According to rev-vdW-DF2, a bilayer of GaSe-type Ga2SSe (Se-Ga-Ga-S from the bottom) on ZrS2 in AbC CbbC stacking (sites lettered from the bottom, anions in capitals, strained to a common lattice) (remark: not checked against measurements; sensitive to the choice of valence shells) has an energy relative to AbC AccA stacking of 67.69 meV per unit cell and a perpendicular distance between facing atomic planes of neighbouring layers of 3.603 Å.

At the LDA level, a bilayer of GaSe-type GaInS2 (S-Ga-In-S from the bottom) on SnSe2 in AbC BaaB stacking (bottom-up stacking notation, uppercase anions, strained into a commensurate 1×1 cell) (remark: not checked against measurements) shows an energy relative to AbC AccA stacking of 2.21 meV per unit cell, a perpendicular distance between facing atomic planes of neighbouring layers of 2.912 Å, an out-of-plane potential difference (top minus bottom, in vacuum) of -358.5 mV, a rigid-layer shear mode frequency of 16.2 cm^-1 and a layer-breathing phonon frequency with the layers treated as rigid of 26.6 cm^-1.